Simulation summary

According to r²SCAN, Rb24La7GaSb16O48 (P-3m1, trigonal) has a volume per atom of 21.0 Å³/atom.
At the r²SCAN level, Zr2CdN (Cmcm, orthorhombic) shows a volume per atom of 17.0 Å³/atom.
At the r²SCAN level, SrIr2Si2 (I4/mmm, tetragonal) shows a volume per atom of 17.8 Å³/atom.
At the r²SCAN level, ReCu72Si23 (P-6m2, hexagonal) (NSP calculation) shows a volume per atom of 11.7 Å³/atom.